Computed values

formula & space group & system & functional & remark & result \\
\hline
rhombohedral Zn2SeS & R3m & - & DFT (PBEsol) & - & atomic volume 20.8 Å^3/atom \\
trigonal Hf3Zr4TiN8 & P3m1 & - & optB86b-vdW & doubtful: it includes the strain energy of another functional's geometry & E_form -1.92 eV/atom \\
monoclinic BaSr5Au4Zn4As8 & C2/m & - & DFT (PBEsol) & - & E_form -0.79 eV/atom \\
TaW2Mo & Imm2 & (010) surface, 6.7 Å film & vdW-DF3-opt1 & - & calculated electronic band gap 0.00 eV \\
tetragonal Ti4CoCu3(100) & I4mm & 8.6-Å-thick slab & hybrid DFT (HSE06) & - & calculated electronic band gap 0.00 eV \\
tetragonal Ti2RuNi2Al5 & P4/mmm & - & hybrid DFT (HSE06) & - & electronic density of states near the Fermi level (within about 0.2 eV) 0.400 states/eV per atom \\
TiZn & P4/mmm & (101) surface, 13.5 Å film & DFT (r2SCAN) & - & specific surface energy 1.94 J m⁻² \\
cubic ZrCd3(111) & Pm-3m & 12.5-Å-thick slab & HSE03 & - & calculated electronic band gap 0.00 eV \\